| Compound | System | Theory | Hf–O internuclear separation for the new bond in the first-listed product [Å] | Mayer bond order of the first product's new hafnium–oxygen bond | Hirshfeld atomic charge of hafnium in product 1 [e] | d(H–C) of the new bond in the second product [Å] | Mayer bond order of the new H-C bond in the second product |
|---|---|---|---|---|---|---|---|
| the gas-phase reaction Hf(MeCp)2(CH3)2 + Si(OH)(NH2)3 → Hf(OSi(NH2)3)(MeCp)2(CH3) + CH4 | second reactant: a molecular model of a silanol on nitride; surface modeled: silicon nitride | ωB97X-D3(BJ) | 1.96 | 0.97 | 0.58 | 1.10 | 1.00 |